| crystal | space group | case | theory | remark | calculated band gap [eV] |
|---|---|---|---|---|---|
| HfSnSe4 | P-3m1 | at 6 GPa | DFT-HSE06 | doubtful: the k-points may have missed a band edge, or a crossing of bands | 0.29 |